Calculated properties

- Zr₂Ni₂Au (P4/mbm), titanium atom occupying a zirconium lattice site, 1 of 12 replaced: r2SCAN+SOC electronic density of states near the Fermi level (within about 0.4 eV) 0.662 states/eV per atom
- Sr₄CaO₅(110) surface (I4/m), film thickness 11.3 Å: HISS CBM depth below vacuum 0.79 eV